Within r²SCAN, the (10-10) surface of Fe2Ge in P-62m (5.7 Å film) is found to have a work function of 4.64 eV.